{"formula": "SrCuCl4", "sg": "I4/mcm", "xc": "PBEsol", "formation energy [eV/atom]": -1.50}
{"formula": "MoTaSeTe3", "sg": "P3m1", "xc": "HSE06", "remark": "doubtful: it includes the strain energy of another functional's geometry", "formation energy [eV/atom]": -0.49}